formula	symmetry	case	method	remark	acceptor level above the VBM [eV]	energy separation between the deepest defect level and the nearest band edge [eV]
ordered CdSnSb0.5As1.5	C2	Ge_Sb	a hydrogen-like model (on r²SCAN+rVV10's band mass)	a hydrogen-like estimate	0.10	0.09